Computed values

compound; system; functional; remark; result
gaseous TiHF; name: fluorohydridotitanium; ωB97X-D3(BJ); -; "Hirshfeld charge on Ti 0.50 e; Hirshfeld charge on H -0.20 e; Hirshfeld charge on F -0.30 e; Hirshfeld spin density on Ti 1.99; Hirshfeld spin density on H -0.01; Hirshfeld spin density on F 0.02"
gaseous TiPhCl3; name: trichloro(phenyl)titanium; ωB97X-D3(BJ); -; "Hirshfeld charge on Ti 0.43 e; Hirshfeld charge on the phenyl ligand -0.01 e; Hirshfeld charge on each Cl atom -0.13 e"
gaseous Ti(SMe)4⁺; doublet, rearranged, cation of: tetrakis(methanethiolato)titanium; ωB97X-D3(BJ); -; "Hirshfeld charge on Ti 0.32 e; Hirshfeld spin density on Ti -0.06"
gaseous TiCl4(NH3); name: amminetetrachlorotitanium; ωB97X-D3(BJ); -; "Hirshfeld charge on Ti 0.39 e; minimum Hirshfeld atomic charge q(Cl) -0.16 e; most positive Hirshfeld charge on a single Cl atom -0.15 e; Hirshfeld charge on the NH3 ligand 0.25 e"
gaseous Ti(NMe2); name: (dimethylamido)titanium; ωB97X-D3(BJ); a ground state's spin is unsure; "Hirshfeld charge on Ti 0.23 e; dimethylamido ligand charge (Hirshfeld) -0.23 e; Hirshfeld spin density on Ti 2.93; Hirshfeld spin on the dimethylamide ligand 0.07"
gaseous Ti(OMe)3⁻; singlet, anion of: trimethoxotitanium; ωB97X-D3(BJ); more diffuse functions might bind the anion more; "Hirshfeld charge on Ti 0.10 e; q_Hirshfeld per OCH₃ ligand -0.37 e"
gaseous TiF2Cl; name: chlorodifluorotitanium; ωB97X-D3(BJ); -; "Hirshfeld charge on Ti 0.69 e; Hirshfeld charge on each F atom -0.25 e; Hirshfeld charge on Cl -0.19 e; Hirshfeld spin density on Ti 0.99; Hirshfeld ρs per F atom 0.00; Hirshfeld spin density on Cl 0.01"
gaseous TiF(NH2)⁻; doublet, anion of: amidofluorotitanium; ωB97X-D3(BJ); -; "Hirshfeld charge on Ti -0.29 e; Hirshfeld charge on F -0.37 e; Hirshfeld charge of the amido ligand -0.34 e; Hirshfeld spin density on Ti 1.02; Hirshfeld spin density on F 0.00; Hirshfeld spin on NH2 -0.02"